{"compound": "SiTe2", "space_group": "C2/c, No. 15", "system": "temperature: 600, bands: hse06, carriers: holes, doping: 19", "method": "strained cells' levels (r2SCAN, without spin-orbit coupling)", "valence-band deformation potential [eV]": 1.9}
{"compound": "berndtite (SnS2)", "space_group": "P-3m1, No. 164", "system": "temperature: 600, bands: hse06, carriers: holes, doping: 19", "method": "strained cells' levels (r2SCAN, without spin-orbit coupling)", "valence-band deformation potential [eV]": 2.7}